Computed values

Calculations on ZnGeN2 (space group R3m) with GGA-PBEsol yield an E_form of -0.12 eV per atom.

With r²SCAN, we obtain for LaMnO3 (space group R-3c) a magnetic moment per atom of 0.80 Bohr magnetons per atom.

Calculations on ScAlN2 (space group I41/amd) (-0.8% biaxial strain in the (001) plane) with GGA-PBEsol yield an out-of-plane strain ε⊥ for the (001) orientation of 0.492 %.

Calculations on Na4Fe3ZnAs4 (space group Pmm2) (+1% uniaxial strain along [100]) with GGA-PBE yield a density of electronic states g(E) within roughly 0.4 eV on either side of the Fermi level of 0.633 states/eV per atom, a spin polarization near the Fermi level of -31.28 %, a maximum local spin moment of 2.567 μ_B, a strain-induced change in total energy of 0.348 meV/atom and a uniaxial stress σ (positive in tension) of 0.496 GPa.

With LDA, we obtain for W4S3Se4Te (space group Cm) (+0.8% uniaxial strain along [010]) a theoretical minimum vertical band gap of 1.184 eV.

With GGA-PBE, we obtain for Ga2PAs (space group R3m) an E_form of -0.38 eV per atom.

Calculations on MgCdZn2S4 (space group P3m1) with GGA-PBE yield an elastic Debye temperature θD of 296.6 K.

With r²SCAN, we obtain for Si2N2O (space group Cmc21) (+2% uniaxial strain along [001]) a strain-induced change in total energy of 4.598 meV/atom and a uniaxial stress σ (positive in tension) of 6.582 GPa.